[r2SCAN] amorphous InGaZnO4 (cooled at 270 K/ps), O atom (bonded to 3 In and 1 Zn; 2.63 Å from the defect) at interstitial H (charge -1; as H on metal; nearest metals In at 1.9 Å, In at 1.9 Å, Zn at 2.9 Å, Ga at 3.1 Å and Zn at 3.7 Å) (remark: not checked against measurements; a learned potential made the glass; usually not the lowest form at this charge; without the cell's charged background, about 0.2 eV higher per unit of positive charge; with the core hole its sign may differ): initial-state O 1s core-level binding energy shift relative to the O average in the defect-free film = 0.11 eV, initial-state contribution to the O 1s binding energy shift, referenced to the same atom with no defect present = -0.32 eV